DFT results

At the r2SCAN+rVV10 level, K₂Se₃ (space group Immm, orthorhombic) shows a density ρ of 3.73 g/cc, an energy relative to competing phases of 46 meV/atom and a cohesive energy of 2.90 eV/atom. Experiment gives K2Se3 (Cmc21) a density of 3.31 g/cm³ (directly measured, not X-ray density).